Computed values

Compound; System; Method; Remark; Result
isolated neutral Co–Cu diatomic system; lowest-lying state found, rV(r)/(Z_1Z_2) in atomic units; scalar-relativistic r2SCAN; "not checked against measurements; r2SCAN's free Co atom has a configuration that isn't the lowest in CCSD(T)"; "screening function (0.9 Å apart) 0.0104; screening function (1 Å apart) 0.00695; screening function (1.1 Å apart) 0.00460; screening function (1.2 Å apart) 0.00304; screening function (1.3 Å apart) 0.00201; screening function (1.4 Å apart) 0.00127"
isolated neutral Nb–Ag diatomic system; lowest-lying state found, rV(r)/(Z_1Z_2) in atomic units; scalar-relativistic r2SCAN; not checked against measurements; "screening function (2.2 Å apart) -3.47e-05; screening function (2.4 Å apart) -0.000105"
isolated neutral La–W diatomic system; lowest-lying state found, rV(r)/(Z_1Z_2) in atomic units; scalar-relativistic r2SCAN; not checked against measurements; "screening function (0.9 Å apart) 0.00729; screening function (1 Å apart) 0.00504"
isolated neutral Cl–Xe diatomic system; lowest-lying state found, rV(r)/(Z_1Z_2) in atomic units; scalar-relativistic r2SCAN; not checked against measurements; "screening function (0.6 Å apart) 0.0440; screening function (0.7 Å apart) 0.0310; screening function (0.8 Å apart) 0.0228; screening function (0.9 Å apart) 0.0173; screening function (1 Å apart) 0.0133; screening function (1.1 Å apart) 0.0102"